With HSE06+SOC, we obtain for holes in Ta3O7F in Cmmm, #65 a Seebeck coefficient at 300 K (doping 1e+18 per cm³) of 680 μV/K, a Seebeck coefficient at 300 K (doping 1e+19 per cm³) of 482 μV/K, a Seebeck coefficient at 300 K (doping 1e+20 per cm³) of 288 μV/K and a Seebeck coefficient at 300 K (doping 1e+21 per cm³) of 109 μV/K.